Simulation summary

Q: What does DFT (r2SCAN) give for Ti3Fe9Al4 (P4/mmm)?
A: The highest magnetic moment on any atom is 2.58 μB, the magnetization is 0.93 T and the abs((N_↑ − N_↓)/(N_↑ + N_↓)) at E_F is 28 %.